DFT results

- AgSb2F12 (silver(II) hexafluoroantimonate) (space group P-1), +1.6% equibiaxial strain in (001): DFT (LDA) calculated band gap 0.00 eV
- Ta4MoSe10 (space group R3m): rev-vdW-DF2 calculated band gap 0.00 eV
- GeBi2Sb2S7 (space group P3m1): PBE0@PBE calculated band gap 1.56 eV
- LuZn2 (space group P6/mmm): DFT (LDA) calculated band gap 0.00 eV
- Mn2CoInN (space group P4/mmm), +1% equibiaxial strain in (001): DFT-PBEsol calculated band gap 0.00 eV
- AuCu2GeTe4 (space group Aem2): hybrid DFT (HSE06) calculated band gap 0.00 eV
- Sn5S2Se4Te4 (space group P3m1): DFT (LDA) calculated band gap 0.00 eV
- theta-aluminium oxide (space group C2/m), +3.6% uniaxial deformation along [100]: hybrid DFT (HSE06) calculated band gap 6.49 eV; vs expt.: unstrained Al2O3 (θ, C2/m): band gap 7.4 eV